First-principles data

| Crystal | Symmetry | Functional | Remark | Energy of mixing from TaS2 and TaTe2 in the R3m structure [meV/atom] |
|---|---|---|---|---|
| ordered TaTe$_{1.25}$S$_{0.75}$ | Pm | PET-OMAD-S (machine-learned potential) | doubtful: it includes the strain energy of another functional's geometry | 6.636 |